DFT results

baddeleyite-type hafnium(IV) oxide, Zr-Lu pair (Zr(Hf)–Lu(Hf)), charge 0, spin 1/2, about C1 symmetry, nucleus: O with 2 Hf at 2.11 to 2.21 Å and 1 Lu at 2.25 Å, with the most spin by DD-PBE0 on HSE06 geometries → isotropic ¹⁷O hyperfine coupling a -40.8 MHz, axial ¹⁷O hyperfine coupling b (A∥ = a + 2b) -117 MHz, quadrupole coupling eQVzz/h of ¹⁷O -13.9 MHz, net spin on the atom (in its Voronoi cell) 0.781 electrons